DFT results

At the harmonic transition-state theory on rev-vdW-DF2 level, the reaction Ru(CH2CHCHCH)(PhEt)* → Ru(PhEt)* + CH2CHCHCH* on Ru(10-11) (PhEt: ethylbenzene) (remark: this method missed its lab check on barriers; the saddle has no imaginary mode on a rigid slab; the barrier may be too low, as DFT didn't follow the whole path) shows a log10 of the forward rate constant in s⁻¹ at 200 °C of 10.1, a log10 of the forward rate constant in s⁻¹ at 300 °C of 10.7, a log10 of the forward rate constant in s⁻¹ at 400 °C of 11.0 and a log10 of the reverse rate constant in s⁻¹ at 300 °C, per site at unit coverages of 7.4.

According to HSE06 on r²SCAN geometries, an O atom (bonded to 2 In, 1 Ga and 1 Zn at 1.85 to 2.31 Å) in amorphous InGaZnO4 (cooled at 270 K/ps) (defect-free, quenched sample 7) (remark: such values missed their lab check; a learned potential made the glass) has a C_Q(¹⁷O) of 3.88 MHz.

At the r²SCAN on r²SCAN+rVV10 geometries level, an unsupported 5-cation-layer (111) slab cleaved from ferroelectric o-HfO2 (Pca21) (polar axis: c, biaxial strain: -3%, adsorbates per 42 Å² cell: 1 OH⁻ (positive face) + 1 H⁺ (negative face)) (remark: not checked against measurements) shows a surface energy γ (mean of both faces, relative to the equally strained crystal and free H2O at 0 K) of 0.9 J/m^2, an energy relative to the bulk monoclinic (P21/c) phase without strain and free H2O at 0 K of 386.9 meV per cation and an E_rel of the parent bulk at equal strain (ref. unstrained bulk m-phase, P21/c) of 161.7 meV per cation.

According to PBEsol, an adsorbed antimony cluster of 5 atoms on single-layer WSe2 (non-reacted adsorption configuration) (remark: the same calculation in r2SCAN+rVV10 missed its lab check) has an energy of the heaped or upright form less the flat-lying form of -1.03 eV.

At the r²SCAN-D4/SMD//B3LYP-D4 with 12 explicit outer waters level, the ionization of [WO2Cl2(H2O)2] in water to its conjugate base [WO2Cl2(OH)(H2O)]⁻ and H⁺ (remark: the same calculation in ωB97M-V/SMD missed its lab check; the method's mean absolute error on like measurements is 2.6 log units) shows a pK_a at 25 °C of -3.5.

According to rev-vdW-DF2, the band of the bend of SiH bonded to three Si (mixed with the rock of BH2 bonded to Ge and Si; the lower in wavenumber of 2 such; one mode per cell) at the reacting site after the step BH3(g) + H* → BH2* + H2(g) (at a surface Ge atom next to Si) on H/Si(001)-(2×1) (cell covering 2.4 square nanometres) (remark: not checked against measurements; the product may have lower forms) has an IR intensity per cell with the field normal to the surface of 0.0 km/mol.

According to HSE06-D3(BJ)//r²SCAN+rVV10, a neutral Ga atom on Si's site in clean Si(001) 2×1 surface, four-dimer cell (cell cross-section 1.18 nm² parallel to the surface) (remark: r2SCAN+rVV10 missed its lab check; may include the trapping of the dopant's carrier) has an energy of the atom in the outermost layer relative to the ninth layer of -1.37 eV, a segregation energy from the ninth to the second atomic layer, negative if favourable of -0.72 eV, a ΔE(9→3) between dimer rows, negative when favorable of -0.58 eV, an energy change on moving the atom from the ninth to the third layer, beneath a dimer row of -0.70 eV, an energy change on moving the atom from the ninth to the fourth layer, between dimer rows of -0.39 eV and an E(layer 4, under a dimer row) − E(layer 9) of -0.33 eV.

At the r²SCAN+rVV10 level, a Si atom (bonded to 3 H and N) of intact adsorbed SiH3(NiPr2) on half-monolayer (2×1) phase of O in triply coordinated sites on Mo(110) (adsorbate coverage of 0.89 per nm²) (remark: at best metastable, as a reacted form is lower) shows a d_min(Si–H) of 1.47 angstrom, a longest Si–H bond length of 1.60 angstrom, a Si–N bond length of 1.69 angstrom and a vertical distance above the highest heavy atom of the adsorbate-free surface of 2.1 angstrom.

At the r2SCAN level, an O atom (bonded to 3 In; 2.53 Å from the defect) at interstitial H (charge -1; as H on metal; nearest metals In at 1.9 Å, In at 2.2 Å, In at 2.5 Å, In at 2.6 Å and Zn at 3.2 Å) in amorphous oxide with a metal composition of In:Ga:Zn = 4:1:1 (remark: such values missed their lab check; a learned potential made the glass; usually not the lowest form at this charge; includes a lasting rearrangement of the glass) shows a C_Q(¹⁷O) of 4.52 MHz and a quadrupolar asymmetry of 0.43.

At the PBE0-D3(BJ) level, gaseous Fe(CO)4(CNMe) (CNMe: methyl isocyanide) shows a d_min(Fe-C), central atom to ligand of 1.779 angstrom, a r_max(Fe–C), central atom to ligand of 1.844 angstrom, a central Fe atomic charge from intrinsic atomic orbitals of 0.53 e and a q_Bader(Fe), central atom of 0.73 e.

According to rev-vdW-DF2, *CHCHCHCHCH + *O → *CHCHCHCHC + *OH on Rh(111) (remark: this method missed its lab check) has an E_act vs. separately adsorbed reactants of 1.29 eV.

According to PBEsol, Sb on Al's site in L12 Al3Sc in Pm-3m (remark: not checked against measurements) has a P_min, lowest principal value of the elastic dipole tensor P_ij (P > 0 for expansion) of 4.4 eV, a middle principal value of the elastic dipole tensor P_ij (positive = expands the crystal) of 4.4 eV and a largest eigenvalue of the defect force-dipole tensor (positive when the defect expands the lattice) of 4.6 eV.

At the PBEsol ΔSCF on r²SCAN+rVV10 geometries level, a Si atom (in Cl2Si; bonded to 2 Cl, and to 3 Co of the surface) of reacted Si2Cl6 (split into Cl3Si2 (on Co) and 3 × Cl (on Co)) on bare Co(0001) (coverage 1.19 per nm²) (remark: its lab check passed, but had no case like this; other products may be lower) shows a Si 2p3/2 core-level binding energy relative to E_F (calibrated against one experimental peak) of 100.73 eV.

At the DD-PBE0 on HSE06 geometries level, a platinum-on-zinc substitution in wurtzite zinc oxide (charge +1, spin 1/2, about Cs symmetry, nucleus: Zn with 4 O at 1.96 to 1.97 Å, 3.51 Å from the atom with the most spin, mean of 2 alike) shows a ⁶⁷Zn quadrupolar coupling constant C_Q of 3.51 MHz and a Voronoi atomic spin population ρ of 0.005 electrons.

At the RPBE + dilute-defect thermodynamics level, Ni vacancy in Al3Ni in Pnma (remark: not checked against measurements) shows a low-T effective defect formation energy, E_f^eff, for the on-stoichiometry crystal of 0.97 eV.

According to PBE0-D3(BJ)//ωB97X-D3(BJ), vapor-phase CH2FCHF splitting into neutral CH2F and CHF fragments (parent molecule: 1,2-difluoroethyl radical) (remark: not checked against measurements) has a D_0 of 4.01 eV.

According to transition-state theory on optB88-vdW//r²SCAN+rVV10, bis(tert-butylimido)bis(dimethylamido)molybdenum adsorbed on a full inhibitor layer of (dimethylamino)trimethylsilane (bound by SiMe3(NMe2) → SiC5H14N* + ½ H2; 2.0 per nm²) on clean W(110) (in-plane cell area 1.48 nm², pressure of the gas 10 Pa) (remark: not checked against measurements; its electronic state is in doubt; with estimated vibrations) has a log10 of the equilibrium fractional coverage by the intact molecule at 250 °C, ignoring reactions of -7.5.

At the LDA on r²SCAN+rVV10 geometries level, a free-standing (001) film of 12 cation layers cut from polar orthorhombic (Pca21) Hf0.5Zr0.5O2 (polar axis c, Hf and Zr in alternate planes, bare, faces named by its polarization as cut) (remark: not checked against measurements) shows an E_rel of the parent crystal (reference: bulk monoclinic P21/c) of 43.9 meV per cation.

According to PBEsol, H_i in the Mo(110)-electrode/amorphous Al2O3/Mo(110)-electrode stack with 6.2 nm⁻² of excess O (1.1 Å from the outermost atomic plane of the electrode at interface 1, 8.9×10¹³ cm⁻²) (remark: one site in one model; not checked against measurements) has an E_form (E_F = electrode Fermi level, μ referenced to molecular H2) of -0.62 eV.

At the r²SCAN + a Boltzmann size-effect model level, tetragonal dihafnium silicide in I4/mcm, #140 ((101) single crystal, transport along [11-1], fully diffuse surface scattering (p = 0)) (remark: not checked against measurements; its bulk resistivity comes from a calculation that missed its lab check) shows a resistivity of a 5 nm wide square wire at 295 K of 92.2 μΩ-cm, a resistivity of a 10 nm wide square wire at 295 K of 60.5 μΩ-cm and a resistivity of a 20 nm wide square wire at 295 K of 44.2 μΩ-cm.

According to HSE06-D3//r²SCAN+rVV10, RuCp2 adsorbed on chlorinated rutile TiO2(110), with 2.6 terminal Cl and 2.6 bridging Cl per nm² (undissociated, 0.87 molecules/nm²) (remark: not checked against measurements; the gap nearly closes, so it's sensitive to the cell and method; depends on the slab's thickness) has an adsorption energy E_ads (negative = exothermic) of -1.06 eV.

According to transition-state theory on optB88-vdW//r²SCAN+rVV10, WCl5 adsorbed on a-Si3N4 with 4.3 NH2/nm² and 4.3 NH/nm² (cell footprint 1.16 nm²) (remark: not checked against measurements; includes a surface proton's move; one patch of a glass that a learned potential made; the slab has a lower form) has an Arrhenius activation energy for molecular desorption (250 °C) of 2.19 eV, a 150 °C rate constant for desorption as the intact molecule, as log10(k/s⁻¹) of -7.2, a 250 °C rate constant for desorption as the intact molecule, as log10(k/s⁻¹) of -2.2, a 350 °C rate constant for desorption as the intact molecule, as log10(k/s⁻¹) of 1.2 and a 450 °C rate constant for desorption as the intact molecule, as log10(k/s⁻¹) of 3.6.

According to HSE06 ΔSCF on r²SCAN geometries, an In atom (with a share of the trapped electrons; neighbours O at 2.08, 2.10 and 2.20 Å; nearest metal Zn at 2.64 Å; 3.13 Å from the defect) at interstitial H (charge -1; as a hydroxyl; nearest metals Ga at 2.4 Å, Ga at 2.5 Å, In at 2.6 Å, Zn at 3.0 Å and In at 3.1 Å) in amorphous oxide with a metal composition of In:Ga:Zn = 5:1:3 (remark: not checked against measurements; a learned potential made the glass; it may ionize in a larger cell; metals trap two of the electrons, and in HSE06 such forms are almost never as stable as charge +1; includes a lasting rearrangement of the glass; without the cell's charged background, about 0.2 eV higher per unit of positive charge) has an In 3d BE shift vs. mean In BE of the defect-free film of -0.77 eV.

At the r²SCAN+rVV10 level, the reaction O-H* + Hf(MeCp)2Me2 → O-Hf(MeCp)Me2* + MeCpH (Hf(MeCp)2Me2 = dimethylbis(methylcyclopentadienyl)hafnium) on methylated a-SiO2 (SiOCH model) with 2.8 Si-CH3 and 1.4 OH per nm² (cell footprint 1.45 nm²) (remark: not checked against measurements; one patch of a glass that a learned potential made; the slab may have a lower form) shows an energy of the adsorbed products relative to the separated reactants of -0.92 eV, a net reaction energy with reactants and products at infinite separation of -0.43 eV and an energy cost of desorbing the volatile by-product of 0.49 eV.